Simulation summary

SiGe (P1), neutral Ge interstitial, 32-atom cell, Si-rich by DFT (PBEsol) → ΔEf 3.3 eV
Li3As (P6/mmm, No. 191), neutral lithium vacancy (V(Li)) (6-fold site), 32-atom cell, As-rich by PBE+D3(BJ) (remark: doubtful: it includes the strain energy of another functional's geometry) → ΔEf 1.3 eV